{"compound": "t-zirconium(IV) oxide", "system": "+1% uniaxial strain along [110]", "method": "PBEsol", "cell parameter a [Å]": 3.600, "unit cell dimension c [Å]": 5.169, "crystal density [g/cm³]": 6.108, "average nearest-neighbor distance ⟨d_NN⟩ [Å]": 2.080, "shortest Zr nearest-neighbour distance [Å]": 2.080, "longest Zr bond length in the first coordination shell [Å]": 2.080, "experiment": "unstrained ZrO2 (tetragonal, P42/nmc): a = 5.11 Å (face-centred fluorite-type cell), density = 6.1 g/cm³ (theoretical density)"}